gaseous IrClBr2, name: dibromochloroiridium by ωB97X-D3(BJ) => harmonic vibrational wavenumber (mode 1 of 6, in increasing order) 69 cm^-1, harmonic vibrational wavenumber (mode 2 of 6, in increasing order) 84 cm^-1, harmonic vibrational wavenumber (mode 3 of 6, in increasing order) 98 cm^-1, harmonic vibrational wavenumber (mode 4 of 6, in increasing order) 286 cm^-1, harmonic vibrational wavenumber (mode 5 of 6, in increasing order) 295 cm^-1, harmonic vibrational wavenumber (mode 6 of 6, in increasing order) 415 cm^-1
reaction 3 Ir(CH2CHCH2)(CO)3(g) + 5 SiH3N(CH3)2(g) → Ir3Si5(s) + 3 CH3CHCH2(g) + 5 CH3NCH2(g) + 9 CO(g) + 17/2 H2(g) by r²SCAN+rVV10//rev-vdW-DF2 (remark: this method missed its lab check, putting depositions too far uphill) => electronic energy of reaction 6.48 eV, reaction free energy at 200 °C with each gas at 1 bar -5.82 eV, reaction free energy at 300 °C with each gas at 1 bar -8.08 eV, reaction free energy at 400 °C with each gas at 1 bar -10.34 eV
gas-phase protolysis Mo(CH2CHCH2)Cp(CO)2 + HCl → MoCpCl(CO)2 + CH3CHCH2 by transition-state theory with Eckart tunneling on r²SCAN-D4//ωB97X-D3(BJ) (remark: the same calculation in ωB97M-V missed its lab check on rates) => common logarithm of the high-pressure limiting rate coefficient in cm³ molecule⁻¹ s⁻¹ at 100 °C -26.4, common logarithm of the high-pressure limiting rate coefficient in cm³ molecule⁻¹ s⁻¹ at 200 °C -23.6, common logarithm of the high-pressure limiting rate coefficient in cm³ molecule⁻¹ s⁻¹ at 300 °C -21.8, common logarithm of the high-pressure limiting rate coefficient in cm³ molecule⁻¹ s⁻¹ at 400 °C -20.4
Si, pair made of substitutional tin and substitutional nitrogen, charge 0, C3v symmetry, local vibrational mode: the only one, 2-fold degenerate by r2SCAN => ω_harm 610 cm^-1, harmonic vibrational frequency (64-site supercell, single k-point) 587 cm^-1, harmonic LVM frequency (defect nitrogen as ¹⁵N instead of ¹⁴N) 594 cm^-1